Simulation summary

## amorphous In-Ga-Zn oxide (In:Ga:Zn = 1:4:1), Zn atom (bonded to 4 O; 3.31 Å from the defect) at interstitial H (charge -1; as H on metal; nearest metals Ga at 1.6 Å, Zn at 2.7 Å, Ga at 3.1 Å, Ga at 3.2 Å and Zn at 3.3 Å)
r²SCAN results
remark: such values missed their lab check; a learned potential made the glass; usually not the lowest form at this charge
C_Q(⁶⁷Zn): 12.8 MHz
asymmetry parameter η of the electric field gradient tensor: 0.54

## reaction Ni(tmeda)* → Ni* + tmeda* on Al-terminated Ni2Al3(10-11), tmeda: tetramethylethylenediamine
r²SCAN+rVV10//rev-vdW-DF2 results
remark: the same calculation in rev-vdW-DF2 missed its lab check; the surface itself rearranges
energy barrier for the surface reaction from the adsorbed initial state: 1.50 eV

## Pt adsorbed on free-standing monolayer 1T-ZrS$_2$
rev-vdW-DF2 results
remark: one charge is never the lowest in HSE06 (negative U); such values missed their lab check
(+/0) defect level above the top of the valence band: 0.00 eV
(+/0) defect level below the bottom of the conduction band: 1.14 eV
(+1/0) transition level referenced to vacuum: -6.60 eV

## Ge(111):H, one H on each top Ge atom, after substituting F for 7.2 H per nm², removal of one surface atom as GeF4(g), 1.25 nm² slab cell
rev-vdW-DF2//r²SCAN+rVV10 results
remark: not checked against measurements; an upper bound
minimum removal energy over the sites sampled, any ligands coming from the surface: 2.96 eV

## a single Cu adatom on two layers of pseudomorphic Cu on Pt(111)
GGA-PBEsol results
remark: not checked against measurements; a lower route may have been missed; it's partly embedded in the top layer; the added element's arrangement is assumed
adatom migration barrier for hopping in the most favorable direction: 0.180 eV

## rutile GeO$_2$ in #136, substitutional iridium on the germanium site, charge 0, spin 1/2, about D2h symmetry, nucleus: O with 3 Ge at 1.88 to 1.91 Å, 3.93 Å from the atom with the most spin, mean of 8 alike
HSE06 results
isotropic hyperfine interaction with the oxygen-17 nucleus: -0.81 MHz
A$_{dip}$(¹⁷O) (A∥ = A$_{iso}$ + 2A_dip): -0.48 MHz
¹⁷O quadrupole coupling constant: 8.00 MHz
η$_Q$: 0.09
local spin population from Voronoi analysis: 0.002 electrons
p-projected spin magnetization within the atom's PAW sphere: 0.001 electrons

## HCOOH* → HCO* + OH* on CO-precovered Ir(211) (9.1 CO/nm²), slab cell with a surface area of 1.09 nm²
harmonic transition-state theory on RPBE//rev-vdW-DF2 results
lg(k$_{rev}$/s⁻¹) at 300 °C, site-normalised, unit coverages: 7.3
log10 of the probability of reaction per impinging gas molecule at 300 °C, provided the layer does not block it: -22.3

## amorphous-phase La$_2$Si$_2$O$_7$, reaction La-O + H2 → La-H + H-O of one molecule with one La-O bond, at one 2.36 Å bond picked for a low transition state and for a low product, with the attacked La bonded to 7 O, and the leaving O to 3 La at angles of 109° and 110° to the bond, with the molecule beside it, before it reacts
r²SCAN+rVV10 results
remark: a learned potential made the glass
net charge on the attacked La by Bader partitioning: 2.18 e
Bader charge of the leaving oxygen: -1.32 e
q$_{Bader}$(attacking H of the molecule): -0.06 e
net Bader charge on the transferring H: 0.04 e

## amorphous 10:1:1 indium-gallium-zinc oxide, H atom (of a hydroxyl; nearest O at 0.976 and 2.02 Å; its O has In at 2.20 Å (which has 4 O), Zn at 2.30 Å (5 O), In at 2.37 Å (6 O)) at interstitial H (charge -1; as a hydroxyl; nearest metals Ga at 2.7 Å, Zn at 2.7 Å, In at 2.8 Å, In at 3.0 Å and In at 3.2 Å)
HSE06 on r²SCAN geometries results
remark: such values missed their lab check, which had only other elements; a learned potential made the glass; it may ionize in a larger cell; metals trap two of the electrons, and in HSE06 such forms are almost never as stable as charge +1; includes a lasting rearrangement of the glass
electric quadrupole coupling constant C_Q of the ²H nucleus: 0.266 MHz
asymmetry parameter η of the electric field gradient tensor: 0.02

## HfO$_2$ on InGaZnO$_4$ (both amorphous), Hf atom (bonded to 6 O at 2.01 to 2.16 Å; 4.0 Å from the defect's centre; 4.3 Å into the amorphous HfO2 from the interface) at interstitial O (charge -2; 5.8 Å into the amorphous HfO2 from the interface) in a stack
r²SCAN ΔSCF on HSE06 geometries results
remark: atoms' shifts narrowly missed their lab check; one small model of the interface; includes a wider rearrangement of the stack; atoms move off their sites; the frozen core made Hf's shifts 21% too large in test molecules
Hf 4f BE shift (reference: mean peak position inside the amorphous HfO$_2$, defect absent): -0.35 eV

## low quartz SiO$_2$(10$\bar{1}$0) with 7.6 vicinal silanols per square nanometre, etch step (*O)3Si(OH) + HF(g) + NH3(g) → (*O)3SiF + H2O(g) + NH3(g) (HF replacing OH, with NH3 as the proton's relay), A$_{cell}$ = 1.31 nm²
HSE06-D3(BJ)//r²SCAN+rVV10 results
remark: r2SCAN+rVV10 missed its lab check on barriers; a higher saddle may lie on the way; the saddle covers only a later part of the step; the saddle covers only part of the step
transition-state energy relative to the adsorbed products: 0.72 eV

## gaseous Hf(OtBu)2, name: bis(tert-butoxo)hafnium
G0W0@ωB97X-D3(BJ)//ωB97X-D3(BJ) results
remark: not checked against measurements
negative of the energy of occupied level 13 relative to vacuum, counted from the highest, degenerate levels grouped: 18.7 eV
negative of the energy of occupied level 14 relative to vacuum, counted from the highest, degenerate levels grouped: 22.5 eV
negative of the energy of occupied level 15 relative to vacuum, counted from the highest, degenerate levels grouped: 24.8 eV
negative of the energy of occupied level 16 relative to vacuum, counted from the highest, degenerate levels grouped: 30.0 eV

## the gas-phase protolysis WBr5 + (CH3)2NNH2 → W(CH3N(CH3)NH)Br4 + HBr
transition-state theory with Eckart tunneling on ωB97M-V//ωB97X-D3(BJ) results
remark: this method missed its lab check on rates; overstated, as the saddle lies below the reactants; strong spin-orbit coupling is left out
log10(k$_∞$/cm³ molecule⁻¹ s⁻¹) at 100 °C: -12.1
log10(k$_∞$/cm³ molecule⁻¹ s⁻¹) at 200 °C: -13.0
log10(k$_∞$/cm³ molecule⁻¹ s⁻¹) at 300 °C: -13.5
log10(k$_∞$/cm³ molecule⁻¹ s⁻¹) at 400 °C: -13.8

## water-induced Si–O bond scission in aqueous Si(OH)F$_2$-OSiH$_3$ (a molecular model of SiO$_2$), microsolvated by 6 additional waters, in pure water, associative channel
B3LYP-D4/C-PCM results
remark: this method missed its lab check
free energy rise between the two structures that determine the ωB97M-V barrier (25 °C): 31.3 kJ mol⁻¹

## gas-phase reaction WO(NH$_2$)F$_3$ + NH$_3$ → WO(NH$_2$)$_2$F$_2$ + HF
ωB97X-D3(BJ) results
molar reaction entropy Δ$_r$S at T = 298 K and p = 1 bar: -14.0 J/(mol K)
zero-point vibrational energy contribution to the heat of reaction: -0.6 kJ mol⁻¹

## beta-Ga2O3 in C2/m, Fe on Ga's site next to Zn on Ga's site, in its lowest form at each charge
r²SCAN results
remark: the spin is unsure; not checked against measurements
(+/0) defect level above the top of the valence band: 0.57 eV
pressure derivative of the (+1/0) level position above the valence-band maximum: 18 meV/GPa
pressure dependence of the (+1/0) level depth below E$_C$, d(E$_C$ − E$_T$)/dP: 27 meV/GPa

## monoclinic HfO$_2$, hydrogen interstitial paired with the hafnium vacancy, spin state with total moment 1 μB for defect charge 0 and 0 μB for defect charge -1
HISS results
remark: the host also self-traps holes; such values missed their lab check
photon energy of vertical emission on hole capture at charge -1, if radiative: 0.60 eV
E$_{abs}$ for hole photoemission to the valence band from q = 0 (vertical): 3.96 eV

## CdTe, substitutional titanium on the cadmium site, spin state with total moment 1 μB for defect charge +1 and 2 μB for defect charge 0
DD-r²SCAN results
(+/0) defect level above the top of the valence band: 0.80 eV
(+/0) defect level below the bottom of the conduction band: 1.00 eV

## monoclinic ZrO$_2$, substitutional chlorine on the oxygen site paired with substitutional aluminum on the zirconium site, charge 0, on the O site with 3 Zr at 2.05 to 2.16 Å, atom: Zr with 6 O at 2.05 to 2.24 Å and 1 Cl at 2.50 Å, 2.5 Å from the defect
r²SCAN ΔSCF results
remark: such values missed their lab check, which had only other elements
Zr 3d core-level shift (CLS) referenced to the ideal bulk crystal: 0.05 eV
initial-state component of the zirconium 3d XPS chemical shift, referenced to the defect-free host: 0.10 eV
final-state contribution to the Zr 3d core-level shift relative to the perfect crystal: -0.05 eV

## ZnO:Li,Sc (4.17 and 4.17 cat%, respectively), layered hexagonal structure with the layers fixed flat, relaxed lattice parameters and positions (zero stress), one Zn$_{44}$Li$_2$Sc$_2$O$_{48}$ SQS, no configurational averaging
GGA-PBEsol results
remark: not checked against measurements
total energy difference with respect to the wurtzite phase: 94.0 meV per formula unit

## bare TiN(100) surface, ordered monolayer of the phosphonic acid C7H9O3P (R-PO(OH)2 → RPO3H* + ½ H2, R = benzyl), 3.2 molecules/nm², 2 per cell
optB88-vdW on rev-vdW-DF2 geometries results
remark: this kind of calculation missed its lab check; such changes were mostly too negative; noisy by about 0.05 eV
work function shift ΔΦ on coating: 0.50 eV

## CH$_3$ adsorbed on Si-terminated CoSi$_2$(111) precovered with 3.4 (EtCp) per nm², slab cell with a surface area of 1.49 nm²
rev-vdW-DF2 results
remark: the layer has a lower arrangement that the search missed
minimum adsorbate–surface C–Si distance: 1.92 angstrom
d(C–H) in the adsorbate: 1.10 angstrom

## bixbyite Y$_2$O$_3$, substitutional nitrogen on the oxygen site paired with substitutional fluorine on the oxygen site, charge +1, spin 1/2, about C1 symmetry, nucleus: O with 4 Y at 2.26 to 2.30 Å, 2.95 Å from the atom with the most spin
HSE06 results
principal component of A(¹⁷O) with the smallest absolute value: -0.68 MHz
intermediate-magnitude principal value of the ¹⁷O hyperfine tensor: -0.77 MHz
¹⁷O HFC principal value A$_{ii}$ (greatest in magnitude): -11.9 MHz
A$_{iso}$^core(¹⁷O): 2.88 MHz

## SiH$_3$Cl* → SiH$_3$* + Cl* step on Si-terminated TaSi$_2$(10$\bar{1}$2) at a CH$_3$O precoverage of 7.9 nm⁻², slab cell with a surface area of 1.53 nm²
harmonic transition-state theory on optB88-vdW//rev-vdW-DF2 results
remark: the same calculation in rev-vdW-DF2 missed its lab check on clean surfaces' barriers; the layer has a lower arrangement that the search missed; the surface itself rearranges; the search may have missed a lower arrangement of the layer; may include a further rebuilding of the surface; any barrier to entering the layer is left out; no saddle, and the path may rise further
log10 of the probability of reaction per impinging gas molecule at 300 °C, provided the layer does not block it: -5.1